DFT results

RPA@PBEsol//r²SCAN+rVV10 run on HF adsorption complex on clean Ir(111), coverage 0.98 per nm², intact (remark: not checked against measurements) finished: adsorbate binding energy Eb (more negative = stronger binding) = -0.02 eV
r²SCAN+rVV10 run on Ga(NMe2)3 adsorbed on bare Cu(111), coverage 0.67 per nm², intact (remark: this method missed its lab check; counts from the monomer, though the vapour can be largely dimers) finished: adsorbate binding energy Eb (more negative = stronger binding) = -2.27 eV
HSE06-D3//r²SCAN+rVV10 run on SiHCl3 adsorbed on hydroxylated bixbyite Y2O3(111), with 3.1 bridging OH per nm², coverage 0.52 per nm², intact (remark: not checked against measurements; at best metastable, as a reacted form is lower in r2SCAN+rVV10) finished: adsorbate binding energy Eb (more negative = stronger binding) = -2.48 eV
ωB97M-V//r²SCAN+rVV10 run on SiMe3Cl adsorbed on chlorinated rutile TiO2(110), with 2.6 terminal Cl and 2.6 bridging Cl per nm², coverage 0.87 per nm², intact (remark: not checked against measurements; depends on the slab's thickness) finished: adsorbate binding energy Eb (more negative = stronger binding) = -0.89 eV
r²SCAN+rVV10 run on Br₂ on the 2×1 reconstructed Si(100) surface terminated by one H per dimer atom, coverage 0.85 per nm², intact (remark: not checked against measurements; at best metastable, as a reacted form is lower in r2SCAN+rVV10) finished: adsorbate binding energy Eb (more negative = stronger binding) = -0.36 eV
CCSD(T)-corrected RPA+rSE//r²SCAN+rVV10 run on AlMe3 adsorbed on α-quartz SiO2(10-10) with 7.6 vicinal silanols per nm², coverage 0.76 per nm², intact (remark: not checked against measurements; counts from the monomer, though the vapour can be largely dimers) finished: adsorbate binding energy Eb (more negative = stronger binding) = -1.04 eV
optB88-vdW//rev-vdW-DF2 run on HCOOH on Mo(110) with 5.3 preadsorbed Cl atoms per nm², 1.12 nm² cell (remark: the same calculation in rev-vdW-DF2 missed its lab check on clean surfaces; the layer rearranges into a higher form than its reference, and a lower one may exist) finished: adsorption energy ΔE_ads (exothermic negative) = -1.06 eV, shift in adsorption energy vs. the clean surface (positive if weaker) = 0.66 eV
RPBE//rev-vdW-DF2 run on fluorine adatom on the aluminum-terminated Al₃Ti(110) surface (remark: the same calculation in rev-vdW-DF2 missed its lab check) finished: adsorption energy ΔE_ads (exothermic negative) = -4.92 eV, formation energy referenced to gas-phase HF and H₂ = -1.24 eV